DFT results

Compound	Symmetry	Method	Result
GaMgGd	P-62m	DFT (r2SCAN)	shear modulus 49 GPa; Young's modulus 116 GPa
Al11InMg17(1 1 0)	Cm	DFT (r2SCAN)	adsorption energy of whole NH3 in r2SCAN -0.89 eV